First-principles data

Crystal	Method	Shortest Pb-N distance (centre to ligand) [Å]	Longest Pb-N distance (centre to ligand) [Å]	Intrinsic atomic orbital charge on the central Pb [e]	Bader charge on the central Pb [e]	Distance between the two central atoms [Å]
gaseous [Pb(NEtMe)2]2	PBE0-D3(BJ)	2.175	2.390	0.68	1.07	3.621
gaseous [Pb(NEt2)2]2	PBE0-D3(BJ)	2.168	2.399	0.68	1.05	3.565